DFT results

crystal & system & method & remark & Sr 3d core-level shift with respect to Sr_Hf in the -2 charge state [eV] & initial-state component of the Sr 3d XPS chemical shift, referenced to strontium substituting for hafnium in the -2 charge state [eV] & final-state screening term in ΔE$_B$(Sr 3d) relative to Sr_Hf(q = -2) [eV] \\
\hline
monoclinic hafnium oxide & vacancy–Sr defect pair ($\mathrm{V_{O}}$–$\mathrm{Sr_{Hf}}$), charge 0, on the O site with 3 Hf at 2.04 to 2.14 Å, atom: Sr with 7 O at 2.27 to 3.09 Å, part of the defect & r2SCAN ΔSCF & such values missed their lab check, which had only other elements & 1.51 & 1.48 & 0.03 \\